Formula; Symmetry; Case; Theory; Remark; Result
TiWS2Te2; P-6m2; -; vdW-DF-C09; -; largest atomic spin magnetic moment 0.000 Bohr magnetons
tetragonal AgPd; I4₁/amd; -; HSE06; doubtful; mean Fermi speed 8.004 10⁵ m/s
scheelite-type lutetium vanadate; I4₁/a; -; r2SCAN; -; static dielectric constant κ 15.9
tetragonal Al₂GaIn₃P₆; P4̄m2; -; PBEsol; -; "elastic constant C13 58.68 GPa; elastic constant C33 109.1 GPa; elastic constant C44 50.37 GPa; Poisson's ratio (Voigt–Reuss–Hill average) 0.282; empirically predicted hardness HV 5.851 GPa; aggregate compressional wave velocity VP 5.661 km/s"
cubic F₆LiTe; Fm3̄m; -; r2SCAN-L; -; calculated band gap 0.00 eV
NiGaF6; R-3; -; CHGNet 0.3.0 (machine-learned potential); without LO-TO splitting; highest-frequency Γ mode without LO–TO splitting 504 1/cm
BeZn4SeTe4; Imm2; +1.5% biaxial strain in the (001) plane; PBEsol; -; "lowest optical phonon frequency at Γ (imaginary shown as negative) 47.03 1/cm; orientationally averaged electronic relative permittivity εr,∞ 8.531; orientationally averaged refractive index in the long-wavelength limit 2.921"
trigonal Au₂Ge₂ScY; P3m1; -0.8% isotropic strain within the (0001) plane; MS-B86bl; -; mean atomic volume 19.5 Å³/atom
tetragonal Br₂Cl₄K₂Mn; I4/mmm; +2.4% isotropic strain within the (001) plane; DD-r2SCANH; -; largest atomic spin magnetic moment 3.533 Bohr magnetons
trigonal Ag₂O₂Sr; P3̄m1; -; WC; -; density of states within about 0.2 eV of the Fermi energy 0.500 states/eV per atom
triclinic Ag₂BiCuO₄; P1; -; PBEsol; -; density of states within about 0.2 eV of the Fermi energy 0.662 states/eV per atom
triclinic AlGaIn₂S₂Se₄; P1; -; r2SCAN; -; "reciprocal of the direction-averaged inverse hole effective mass 1.259 m_e; highest Gamma-point phonon wavenumber of the calculated cell 482.2 1/cm; energy relative to the composition-weighted average of InGaSSe₂ and AlInSSe₂ in their Cc forms 0.497 meV atom⁻¹"